Within PBEsol+DMFT, a rhodium atom occupying a tungsten lattice site in α-tungsten trioxide (P4/ncc) (dopant: Rh, 25%) is found to have a highest long-lived on-site d-electron moment in the paramagnetic (PM) phase of 0.988 μB and a largest instantaneous d-shell moment m_inst of 1.728 μB. A tungsten atom occupying a titanium lattice site in Pt2Mo5Ti (P-4m2) (1 out of 4) was studied in HSEsol, where its mean density of states in a window of roughly ±0.4 eV centred on EF equals 0.758 states/eV per atom. Within PBEsol+DMFT, a Mo6Nb(10-11) slab (R-3m) (7.6 Å thin film) is found to have a highest long-lived on-site d-electron moment in the paramagnetic (PM) phase of 0.149 μB, a largest instantaneous d-shell moment m_inst of 1.829 μB and a quasiparticle mass renormalization of 1.130. Within DFT-PBEsol, N substituting for O in K2LaO6I (Fm-3m) (16.7% N) is found to have a total spin magnetic moment of the cell of 1 μB and a highest spin moment of any atom of 0.600 μB. Within rVV10, a 2D form of MnC2O6 (R-3) (2-layer) is found to have an average electron effective mass of 1.20 m0. Within vdW-DF-C09, an indium atom occupying a niobium lattice site in NbLaBa2O6 (C2/m) (1 out of 4) is found to have a total spin magnetic moment of the cell of 1.992 μB and a highest spin moment of any atom of 0.197 μB. The (11-20) surface of TiCoSi4 (R-3m) (9.0 Å film) was studied in SCAN+rVV10, where its mean density of states in a window of roughly ±0.2 eV centred on EF equals 0.488 states/eV per atom. an AlY8(1 0 0) slab (I4/mmm) (10.4 Å thin film) was studied in DFT-PBEsol, where its work function Φ equals 3.03 eV.